Simulation summary

According to r2SCAN+U, orthorhombic CoCaTe2O8(0 1 0) surface in Cmmm, #65 (terminated by 2 O, with CaCoTe2O4 beneath) has a mean of the two principal surface stresses (tension positive) of 1.3 N/m.
According to r²SCAN, B2 HgLa(1 1 1) surface (terminated by a half layer of Hg, with La beneath) has a mean of the two principal surface stresses (tension positive) of 1.1 N/m.
At the r2SCAN+rVV10 level, monoclinic InAs2Se6(0 0 1) surface in C2/c, #15 (AsSe-terminated, with Se beneath) shows a mean of the two principal surface stresses (tension positive) of 0.1 N/m.
At the r²SCAN level, rhombohedral Ag6SbF12(10-11) surface in R-3, #148 (F-terminated, with AgF beneath) shows a mean of the two principal surface stresses (tension positive) of 0.0 N/m.
According to r²SCAN, the (0001) surface of Fe3Ga2 in R-3m (ending in half a plane of Fe over Ga) has a mean of the two principal surface stresses (tension positive) of 1.9 N/m.
According to r²SCAN, the (001) surface of TaW7 in P4/mmm (ending in half a plane of TaW over 2 W) has a mean of the two principal surface stresses (tension positive) of 2.4 N/m.
According to r²SCAN, tetragonal SnCa3S4(1 1 0) surface in P4/mmm, #123 (SnCa3S4-terminated, with SnCa3S4 beneath) has a mean of the two principal surface stresses (tension positive) of 0.9 N/m.
At the r²SCAN level, the (131) surface of V2B3 in Cmcm (ending in B over B and VB) shows a mean of the two principal surface stresses (tension positive) of 3.9 N/m.